Computed values

Calculations on a surface Hf atom (bonded to 6 O, and to N of the adsorbate; 1.9 Å below the adsorbate-free surface's top heavy atom) beside the adsorbed product of the step O-H* + SiH2(NEt2)2 → O-SiH2(NEt2)* + HNEt2 on hydroxylated monoclinic HfO2(-111), with 2.3 terminal OH, 2.3 bridging OH and 2.3 H2O per nm² (coverage 0.76 per nm²) with PBEsol ΔSCF on r2SCAN+rVV10 geometries (remark: its lab check passed, but had no case like this; the product may have lower forms; less sure for a transition metal in a compound) yield a Hf 4f7/2 binding energy shift relative to the substrate peak of 0.32 eV.